Relaxed structures from a DFT study of Zr on Si's site at the Frank partial of interstitial type in Si (Fd-3m)

They can include metastable forms and reference structures, such as a clean host or a free molecule. Learned potentials proposed many of the starting structures, and made any amorphous part.

The defect in the dipole's cell (Si623Zr), relaxed in r2SCAN:
624
Lattice="20.0514 -20.3168 -0.0005 20.2121 20.3168 -0.0013 0 0 15.3992" pbc="T T T"
Si 25.357 -12.401 0.018
Si 18.647 -9.763 0.017
Si 14.132 -9.142 0.004
Si 20.894 -9.021 0.036
Si 14.143 -6.756 0.041
Si 28.019 3.125 0.011
Si 25.565 6.806 0.024
Si 18.802 9.019 0.034
Si 21.049 9.772 0.012
Si 14.337 12.394 0.023
Si 25.371 -10.06 0.053
Si 27.657 -9.537 0.096
Si 27.652 -7.157 0.108
Si 20.917 -6.673 0.072
Si 29.919 -6.595 0.119
Si 23.194 -5.996 0.09
Si 16.377 -5.892 0.064
Si 23.239 -3.628 0.123
Si 16.39 -3.514 0.112
Si 25.517 -2.933 0.14
Si 11.802 -2.809 0.118
Si 18.669 -2.737 0.119
Si 25.552 -0.534 0.149
Si 21.049 2.749 0.111
Si 23.328 3.534 0.094
Si 16.459 3.601 0.13
Si 23.336 5.916 0.051
Si 16.501 5.977 0.093
Si 9.78 6.554 0.127
Si 18.779 6.668 0.069
Si 12.045 7.131 0.113
Si 12.043 9.511 0.097
Si 14.325 10.05 0.056
Si 29.94 -4.209 0.168
Si 18.722 -0.365 0.181
Si 20.999 0.376 0.173
Si 14.171 2.891 0.161
Si 9.759 4.159 0.173
Si 14.179 0.471 0.274
Si 11.917 -0.295 0.424
Zr 28.011 0.476 0.596
Si 8.294 -1.335 1.474
Si 6.006 -1.133 1.601
Si 33.646 1.158 1.65
Si 31.349 1.39 1.584
Si 33.701 -1.108 1.682
Si 5.947 1.127 1.658
Si 3.836 1.955 1.746
Si 37.796 1.979 1.75
Si 22.077 18.352 1.739
Si 19.732 -19.147 1.762
Si 17.557 -15.995 1.846
Si 6.384 -4.759 1.842
Si 8.503 -3.629 1.841
Si 35.817 -1.94 1.751
Si 31.203 3.704 1.846
Si 22.126 16.011 1.838
Si 19.929 19.159 1.761
Si 24.116 -16.063 1.873
Si 19.753 -15.206 1.861
Si 26.442 -13.257 1.943
Si 13.092 -13.185 1.875
Si 19.753 -12.875 1.901
Si 15.274 -12.22 1.894
Si 21.988 -12.15 1.92
Si 15.28 -9.864 1.928
Si 10.813 -9.557 1.894
Si 17.508 -9.014 1.947
Si 10.857 -7.182 1.89
Si 33.328 -4.738 1.911
Si 35.619 -4.244 1.878
Si 6.361 4.735 1.899
Si 33.324 4.806 1.85
Si 28.847 7.244 1.89
Si 22.199 9.034 1.939
Si 28.886 9.618 1.895
Si 24.423 9.9 1.919
Si 17.705 12.153 1.92
Si 24.43 12.256 1.885
Si 19.938 12.885 1.897
Si 26.613 13.233 1.865
Si 13.253 13.251 1.948
Si 19.932 15.216 1.858
Si 28.742 -10.451 2.025
Si 22.01 -9.816 1.958
Si 24.286 -9.194 1.981
Si 31.006 -7.517 2.036
Si 24.309 -6.833 2.012
Si 17.525 -6.652 1.985
Si 26.591 -6.219 2.037
Si 12.982 -6.024 1.97
Si 19.788 -5.881 2.001
Si 12.971 -3.59 2.033
Si 19.824 -3.517 2.038
Si 22.115 -2.791 2.049
Si 15.233 -2.735 2.044
Si 24.507 2.74 2.005
Si 19.895 3.528 2.033
Si 26.758 3.653 1.98
Si 19.924 5.892 1.996
Si 26.72 6.083 1.962
Si 13.113 6.199 2.041
Si 22.185 6.671 1.974
Si 15.392 6.822 2.015
Si 8.695 7.487 2.037
Si 15.413 9.185 1.982
Si 17.687 9.817 1.957
Si 10.959 10.425 2.025
Si 26.625 -3.816 2.067
Si 22.163 -0.411 2.093
Si 24.452 0.328 2.086
Si 17.579 0.421 2.112
Si 17.606 2.797 2.057
Si 10.794 3.152 2.133
Si 13.074 3.794 2.076
Si 28.928 -3.284 2.173
Si 15.312 -0.341 2.17
Si 10.875 0.716 2.425
Si 29.071 -0.923 2.582
Si 8.821 -0.066 3.337
Si 5.026 -1.922 3.548
Si 30.964 0.073 3.478
Si 7.145 1.596 3.579
Si 34.645 1.944 3.589
Si 20.746 -18.344 3.692
Si 32.611 -1.598 3.656
Si 2.87 -1.156 3.654
Si 36.824 -1.143 3.68
Si 2.834 1.156 3.671
Si 36.798 1.171 3.669
Si 18.913 18.356 3.689
Si 20.828 -16.002 3.782
Si 23.045 -15.267 3.801
Si 16.471 -15.225 3.779
Si 23.078 -12.954 3.842
Si 16.435 -12.902 3.815
Si 18.648 -12.098 3.83
Si 11.959 -10.22 3.82
Si 9.709 -6.529 3.804
Si 5.178 -4.21 3.758
Si 9.727 -4.141 3.789
Si 32.255 -3.882 3.839
Si 7.445 3.879 3.82
Si 29.978 4.19 3.79
Si 34.515 4.238 3.769
Si 29.993 6.58 3.805
Si 32.13 7.734 3.802
Si 25.58 9.2 3.849
Si 27.74 10.27 3.819
Si 21.051 12.113 3.825
Si 27.784 12.631 3.797
Si 23.261 12.927 3.806
Si 16.615 12.957 3.842
Si 23.222 15.248 3.768
Si 16.641 15.272 3.803
Si 18.856 16.013 3.779
Si 25.358 -12.4 3.869
Si 25.374 -10.059 3.904
Si 18.653 -9.757 3.868
Si 27.659 -9.533 3.947
Si 14.121 -9.158 3.855
Si 20.902 -9.011 3.886
Si 14.138 -6.766 3.892
Si 20.928 -6.66 3.922
Si 23.208 -5.975 3.939
Si 16.374 -5.896 3.914
Si 27.923 2.829 3.917
Si 23.344 3.524 3.93
Si 23.34 5.91 3.898
Si 16.501 5.976 3.941
Si 18.78 6.668 3.918
Si 25.565 6.81 3.882
Si 18.801 9.019 3.883
Si 12.043 9.511 3.948
Si 21.049 9.772 3.861
Si 14.325 10.049 3.906
Si 14.338 12.392 3.873
Si 27.661 -7.153 3.961
Si 29.938 -6.615 3.995
Si 23.255 -3.598 3.973
Si 16.389 -3.517 3.961
Si 25.543 -2.893 3.995
Si 11.802 -2.809 3.968
Si 18.669 -2.738 3.966
Si 18.728 -0.366 4.024
Si 21.01 0.374 4.01
Si 21.058 2.748 3.955
Si 14.171 2.89 4.009
Si 16.459 3.601 3.978
Si 9.758 4.158 4.023
Si 9.779 6.554 3.977
Si 12.045 7.132 3.963
Si 29.957 -4.24 4.057
Si 25.56 -0.47 4.067
Si 14.178 0.47 4.122
Si 27.84 0.275 4.232
Si 11.916 -0.295 4.273
Si 8.29 -1.334 5.324
Si 31.43 1.364 5.424
Si 6.002 -1.133 5.452
Si 5.942 1.128 5.51
Si 33.71 1.148 5.513
Si 19.735 -19.146 5.616
Si 35.877 -1.954 5.63
Si 33.78 -1.114 5.584
Si 3.83 1.954 5.599
Si 37.801 1.981 5.607
Si 22.074 18.355 5.588
Si 19.924 19.16 5.613
Si 24.115 -16.065 5.723
Si 17.561 -15.994 5.699
Si 19.756 -15.204 5.713
Si 13.086 -13.198 5.724
Si 15.269 -12.226 5.743
Si 10.811 -9.565 5.743
Si 10.857 -7.187 5.738
Si 6.382 -4.757 5.693
Si 35.63 -4.252 5.732
Si 8.501 -3.628 5.691
Si 31.195 3.667 5.697
Si 6.36 4.735 5.749
Si 33.313 4.792 5.701
Si 28.842 7.226 5.737
Si 28.888 9.605 5.74
Si 24.428 12.258 5.736
Si 19.938 12.885 5.746
Si 26.61 13.236 5.717
Si 19.933 15.217 5.708
Si 22.125 16.014 5.686
Si 26.442 -13.258 5.793
Si 19.756 -12.873 5.751
Si 21.991 -12.147 5.77
Si 15.277 -9.869 5.777
Si 22.013 -9.811 5.808
Si 24.289 -9.187 5.83
Si 17.506 -9.016 5.796
Si 17.524 -6.655 5.834
Si 12.98 -6.027 5.819
Si 19.787 -5.882 5.85
Si 33.337 -4.743 5.76
Si 26.745 3.602 5.845
Si 19.923 5.891 5.844
Si 26.727 6.049 5.8
Si 22.185 6.667 5.82
Si 22.197 9.032 5.787
Si 15.414 9.184 5.832
Si 17.687 9.817 5.806
Si 24.421 9.901 5.769
Si 17.706 12.153 5.769
Si 13.259 13.248 5.802
Si 28.744 -10.452 5.876
Si 31.014 -7.529 5.902
Si 24.313 -6.823 5.861
Si 26.594 -6.208 5.885
Si 26.631 -3.799 5.916
Si 12.97 -3.592 5.882
Si 19.821 -3.518 5.887
Si 22.111 -2.789 5.899
Si 15.233 -2.736 5.893
Si 22.149 -0.412 5.943
Si 24.485 2.746 5.87
Si 17.606 2.796 5.903
Si 19.897 3.527 5.877
Si 13.075 3.793 5.925
Si 13.113 6.198 5.89
Si 15.392 6.821 5.864
Si 8.695 7.487 5.887
Si 10.963 10.417 5.884
Si 28.909 -3.162 5.976
Si 15.311 -0.342 6.016
Si 24.424 0.348 5.973
Si 17.579 0.42 5.956
Si 10.794 3.152 5.982
Si 28.824 -0.713 6.279
Si 10.876 0.716 6.273
Si 8.822 -0.065 7.185
Si 30.856 0.065 7.25
Si 5.02 -1.919 7.4
Si 7.146 1.596 7.428
Si 32.539 -1.59 7.475
Si 2.862 -1.156 7.509
Si 2.828 1.155 7.526
Si 36.811 1.171 7.533
Si 34.661 1.945 7.458
Si 20.739 -18.345 7.551
Si 20.829 -16.003 7.634
Si 16.468 -15.225 7.629
Si 5.175 -4.206 7.607
Si 9.727 -4.143 7.637
Si 36.852 -1.142 7.556
Si 29.968 4.177 7.64
Si 34.512 4.238 7.62
Si 32.125 7.728 7.65
Si 27.784 12.625 7.644
Si 23.219 15.253 7.617
Si 18.86 16.011 7.633
Si 18.934 18.354 7.556
Si 23.046 -15.266 7.651
Si 23.079 -12.953 7.692
Si 16.434 -12.903 7.664
Si 25.359 -12.398 7.718
Si 18.647 -12.098 7.679
Si 11.958 -10.225 7.668
Si 18.652 -9.758 7.717
Si 14.119 -9.161 7.704
Si 20.901 -9.011 7.735
Si 14.137 -6.769 7.741
Si 9.708 -6.532 7.652
Si 32.252 -3.88 7.679
Si 7.445 3.878 7.67
Si 23.335 5.912 7.749
Si 29.99 6.569 7.653
Si 25.568 6.792 7.722
Si 18.8 9.019 7.733
Si 25.582 9.187 7.691
Si 21.047 9.772 7.709
Si 27.74 10.261 7.663
Si 21.049 12.114 7.674
Si 14.343 12.391 7.726
Si 23.256 12.934 7.653
Si 16.619 12.953 7.696
Si 16.647 15.267 7.658
Si 25.375 -10.055 7.753
Si 27.66 -9.53 7.795
Si 27.657 -7.147 7.808
Si 20.926 -6.66 7.771
Si 29.922 -6.57 7.825
Si 23.206 -5.974 7.789
Si 16.372 -5.898 7.762
Si 23.248 -3.597 7.823
Si 16.387 -3.518 7.81
Si 25.534 -2.889 7.846
Si 11.801 -2.81 7.817
Si 18.666 -2.739 7.815
Si 21.045 2.749 7.807
Si 27.9 2.832 7.796
Si 23.324 3.53 7.789
Si 16.46 3.6 7.827
Si 16.5 5.976 7.791
Si 9.78 6.552 7.827
Si 18.778 6.667 7.766
Si 12.047 7.125 7.814
Si 12.047 9.501 7.8
Si 14.327 10.047 7.757
Si 29.939 -4.169 7.869
Si 25.524 -0.464 7.944
Si 18.718 -0.367 7.871
Si 20.994 0.376 7.858
Si 14.172 2.889 7.858
Si 9.758 4.157 7.873
Si 14.178 0.47 7.969
Si 11.916 -0.296 8.121
Si 27.78 0.31 8.114
Si 8.293 -1.334 9.171
Si 31.367 1.349 9.235
Si 6.005 -1.133 9.3
Si 33.655 1.148 9.348
Si 33.718 -1.114 9.414
Si 5.946 1.127 9.36
Si 3.834 1.954 9.448
Si 19.728 -19.147 9.479
Si 17.559 -15.996 9.549
Si 6.382 -4.756 9.539
Si 8.502 -3.627 9.538
Si 35.829 -1.946 9.471
Si 37.79 1.978 9.477
Si 31.188 3.657 9.544
Si 22.126 16.012 9.541
Si 22.075 18.353 9.451
Si 19.926 19.159 9.483
Si 24.116 -16.064 9.573
Si 19.754 -15.205 9.562
Si 26.443 -13.258 9.641
Si 13.083 -13.201 9.572
Si 19.755 -12.874 9.6
Si 15.266 -12.228 9.591
Si 21.989 -12.148 9.619
Si 15.275 -9.871 9.626
Si 10.811 -9.565 9.59
Si 17.504 -9.018 9.645
Si 10.857 -7.187 9.586
Si 33.333 -4.74 9.605
Si 35.625 -4.249 9.578
Si 6.361 4.735 9.598
Si 33.307 4.789 9.55
Si 28.841 7.224 9.585
Si 22.196 9.034 9.636
Si 28.888 9.604 9.587
Si 24.417 9.908 9.605
Si 17.707 12.151 9.624
Si 24.426 12.262 9.577
Si 19.939 12.884 9.599
Si 26.61 13.237 9.561
Si 13.255 13.25 9.648
Si 19.933 15.216 9.562
Si 28.743 -10.453 9.722
Si 22.011 -9.813 9.657
Si 24.287 -9.189 9.679
Si 31.007 -7.519 9.726
Si 24.308 -6.826 9.711
Si 17.521 -6.657 9.683
Si 26.589 -6.212 9.734
Si 12.98 -6.028 9.668
Si 19.783 -5.884 9.699
Si 12.97 -3.592 9.731
Si 19.815 -3.521 9.737
Si 22.102 -2.791 9.75
Si 15.232 -2.737 9.742
Si 24.47 2.751 9.725
Si 19.892 3.529 9.731
Si 26.727 3.62 9.707
Si 19.92 5.893 9.693
Si 26.719 6.062 9.654
Si 13.114 6.196 9.742
Si 22.181 6.671 9.67
Si 15.393 6.82 9.715
Si 8.696 7.486 9.736
Si 15.414 9.184 9.683
Si 17.688 9.816 9.658
Si 10.96 10.423 9.721
Si 26.622 -3.804 9.763
Si 28.898 -3.162 9.823
Si 22.115 -0.413 9.795
Si 17.574 0.42 9.805
Si 24.374 0.351 9.828
Si 17.603 2.796 9.755
Si 10.795 3.151 9.832
Si 13.076 3.791 9.776
Si 15.308 -0.342 9.866
Si 28.806 -0.712 10.11
Si 10.878 0.715 10.123
Si 8.824 -0.067 11.035
Si 30.819 0.08 11.103
Si 5.032 -1.923 11.25
Si 32.5 -1.584 11.327
Si 7.149 1.596 11.277
Si 34.591 1.931 11.316
Si 20.75 -18.344 11.4
Si 2.878 -1.156 11.359
Si 36.8 -1.145 11.408
Si 2.837 1.155 11.375
Si 36.758 1.169 11.387
Si 18.895 18.357 11.408
Si 20.829 -16.002 11.483
Si 23.046 -15.267 11.501
Si 16.465 -15.229 11.476
Si 23.077 -12.954 11.541
Si 16.431 -12.907 11.512
Si 18.644 -12.101 11.528
Si 11.958 -10.221 11.516
Si 9.708 -6.527 11.499
Si 5.179 -4.211 11.458
Si 9.727 -4.14 11.486
Si 32.25 -3.882 11.524
Si 7.446 3.879 11.52
Si 29.969 4.178 11.487
Si 34.508 4.231 11.467
Si 29.994 6.573 11.501
Si 32.127 7.732 11.496
Si 25.573 9.215 11.531
Si 27.739 10.273 11.506
Si 21.052 12.112 11.525
Si 27.783 12.633 11.489
Si 23.262 12.925 11.505
Si 16.614 12.957 11.546
Si 23.223 15.246 11.469
Si 16.639 15.272 11.508
Si 18.853 16.012 11.483
Si 25.357 -12.402 11.567
Si 25.372 -10.06 11.601
Si 18.65 -9.761 11.566
Si 27.657 -9.538 11.643
Si 14.12 -9.159 11.553
Si 20.898 -9.015 11.585
Si 14.137 -6.768 11.59
Si 20.922 -6.664 11.621
Si 23.2 -5.98 11.638
Si 16.372 -5.898 11.612
Si 27.885 2.852 11.649
Si 23.325 3.535 11.65
Si 23.331 5.92 11.599
Si 16.501 5.976 11.642
Si 18.78 6.667 11.619
Si 25.551 6.834 11.556
Si 18.802 9.018 11.584
Si 12.043 9.511 11.645
Si 21.049 9.772 11.561
Si 14.325 10.05 11.606
Si 14.337 12.394 11.575
Si 27.653 -7.16 11.652
Si 29.922 -6.602 11.659
Si 29.946 -4.219 11.681
Si 23.24 -3.604 11.673
Si 16.386 -3.518 11.661
Si 25.524 -2.9 11.693
Si 11.802 -2.808 11.666
Si 18.664 -2.74 11.667
Si 18.707 -0.367 11.723
Si 20.978 0.377 11.714
Si 21.044 2.751 11.661
Si 14.172 2.889 11.71
Si 16.459 3.6 11.679
Si 9.76 4.158 11.722
Si 9.78 6.553 11.676
Si 12.046 7.131 11.662
Si 25.475 -0.475 11.778
Si 14.18 0.47 11.822
Si 27.715 0.311 11.915
Si 11.918 -0.295 11.972
Si 8.297 -1.335 13.024
Si 31.27 1.322 13.146
Si 6.01 -1.134 13.152
Si 5.95 1.127 13.209
Si 33.578 1.148 13.22
Si 19.727 -19.147 13.317
Si 35.775 -1.935 13.334
Si 33.646 -1.112 13.29
Si 3.839 1.955 13.297
Si 37.789 1.978 13.308
Si 22.078 18.351 13.29
Si 19.93 19.159 13.315
Si 24.117 -16.063 13.423
Si 17.558 -15.996 13.396
Si 19.753 -15.206 13.411
Si 13.084 -13.198 13.418
Si 19.752 -12.875 13.45
Si 15.268 -12.227 13.439
Si 10.813 -9.555 13.438
Si 10.857 -7.18 13.434
Si 6.385 -4.76 13.392
Si 35.616 -4.244 13.429
Si 8.504 -3.629 13.39
Si 31.184 3.659 13.395
Si 6.362 4.735 13.448
Si 33.306 4.789 13.393
Si 28.845 7.251 13.426
Si 28.886 9.622 13.429
Si 24.43 12.256 13.434
Si 19.939 12.884 13.447
Si 26.614 13.233 13.414
Si 19.932 15.216 13.409
Si 22.126 16.01 13.388
Si 26.442 -13.258 13.491
Si 21.987 -12.151 13.469
Si 15.276 -9.869 13.475
Si 22.008 -9.817 13.507
Si 24.285 -9.196 13.528
Si 17.504 -9.018 13.494
Si 17.521 -6.656 13.533
Si 12.982 -6.024 13.518
Si 19.784 -5.885 13.549
Si 33.325 -4.736 13.458
Si 26.723 3.708 13.529
Si 19.922 5.893 13.546
Si 26.705 6.116 13.473
Si 22.183 6.672 13.524
Si 22.198 9.035 13.489
Si 15.413 9.185 13.532
Si 17.687 9.817 13.507
Si 24.423 9.9 13.466
Si 17.706 12.153 13.471
Si 13.25 13.253 13.499
Si 28.742 -10.453 13.573
Si 31.003 -7.518 13.579
Si 24.302 -6.835 13.559
Si 26.586 -6.233 13.579
Si 26.612 -3.829 13.608
Si 12.971 -3.589 13.582
Si 19.818 -3.52 13.588
Si 28.921 -3.254 13.63
Si 22.105 -2.792 13.603
Si 15.233 -2.735 13.594
Si 22.114 -0.41 13.64
Si 17.603 2.797 13.607
Si 24.488 2.755 13.579
Si 19.892 3.528 13.584
Si 13.075 3.794 13.626
Si 13.113 6.199 13.591
Si 15.393 6.822 13.564
Si 8.696 7.487 13.586
Si 10.959 10.424 13.573
Si 15.31 -0.341 13.72
Si 24.371 0.346 13.682
Si 17.578 0.421 13.663
Si 10.795 3.153 13.682
Si 28.557 -0.894 13.889
Si 10.879 0.717 13.974
Si 8.826 -0.066 14.886
Si 5.028 -1.922 15.098
Si 30.661 0.095 15.058
Si 7.151 1.596 15.128
Si 34.614 1.943 15.136
Si 20.748 -18.344 15.241
Si 32.404 -1.568 15.202
Si 2.872 -1.157 15.204
Si 36.827 -1.142 15.232
Si 2.835 1.155 15.22
Si 36.775 1.171 15.221
Si 18.915 18.355 15.241
Si 20.828 -16.002 15.331
Si 16.465 -15.227 15.325
Si 5.179 -4.21 15.307
Si 9.728 -4.142 15.338
Si 34.508 4.237 15.311
Si 30.044 4.346 15.335
Si 30.035 6.682 15.348
Si 32.161 7.783 15.347
Si 27.786 12.627 15.344
Si 23.223 15.247 15.318
Si 18.853 16.012 15.33
Si 23.045 -15.267 15.35
Si 23.077 -12.954 15.391
Si 16.43 -12.905 15.362
Si 18.642 -12.103 15.378
Si 11.973 -10.186 15.367
Si 9.71 -6.531 15.352
Si 32.243 -3.879 15.384
Si 7.446 3.879 15.37
Si 25.582 9.197 15.395
Si 27.743 10.264 15.363
Si 21.051 12.113 15.375
Si 23.262 12.927 15.356
Si 16.614 12.958 15.393
Si 16.637 15.273 15.355
